First-principles data

We ran BEEF-vdW on rhombohedral Mo$_3$NH$_3$ (R-3m, no. 166) and found that its net magnetic moment is 0.00 μB per atom.
We ran HSE06 hybrid DFT on ScGa3O6 (R3) and found that its calculated band gap is 5.18 eV.
When WNi6Ge (P4/mmm) is calculated with r2SCAN meta-GGA, the density is 11.09 g/cm³, the energy above competing phases is 61 meV/atom, the cohesive energy is 5.07 eV/atom and the states at Fermi level is 0.80 per eV per atom.
We ran r2SCAN meta-GGA on LiRhAl2 (R-3m) and found that its net magnetic moment is 0.00 μB per atom.